Calculated properties

| crystal | symmetry | method | remark | result |
|---|---|---|---|---|
| MgGaAlTe4 | #82 | r2SCAN+rVV10 and r2SCAN | signs depend on the cell's orientation | d14 3.2 pC/N; d15 -0.2 pC/N; d31 -0.3 pC/N; d36 5.7 pC/N |
| YInSe3 | #156 | r2SCAN+rVV10 and r2SCAN | signs depend on the cell's orientation | d15 -2.5 pC/N; d22 1.1 pC/N; d31 1.4 pC/N; d33 -18.0 pC/N |
| Ba3Fe2Ge4O14 | #5 | r2SCAN+U and HSE06 | signs depend on the cell's orientation | d34 3.8 pC/N; d36 16.2 pC/N |
| Ba3Fe2TiO9 | #186 | r2SCAN+U and HSE06 | signs depend on the cell's orientation | d15 -0.8 pC/N; d31 -0.1 pC/N; d33 -6.8 pC/N |
| indium(III) telluride | #109 | r2SCAN+rVV10 and r2SCAN | signs depend on the cell's orientation | d15 -10.0 pC/N; d31 -2.8 pC/N; d33 4.5 pC/N |
| Nb2FePtSn2 | I-42d | r2SCAN | signs depend on the cell's orientation | d14 21.7 pC/N; d36 34.6 pC/N |
| Se2O2F2 | C2 | r2SCAN+rVV10 and r2SCAN | signs depend on the cell's orientation | d14 -11.3 pC/N; d16 57.5 pC/N; d21 28.6 pC/N; d22 29.6 pC/N; d23 -1.6 pC/N; d25 -23.6 pC/N |
| CoFeAlO4 | #91 | r2SCAN+U and HSE06 | signs depend on the cell's orientation | d14 0.1 pC/N |